O on C's site with added H near the interface of nitrided SiO2 on the polar faces of 4H-SiC, 3.3 Å into the 4H-SiC from interface 1, the Si face, (0001), of 4H-SiC against nitrided SiO2 by DFT-HSE06 (remark: one site in one model; one charge is only metastable; this method missed its lab check) -> +2/+1 trap level above the valence band edge of 4H-SiC -1.18 eV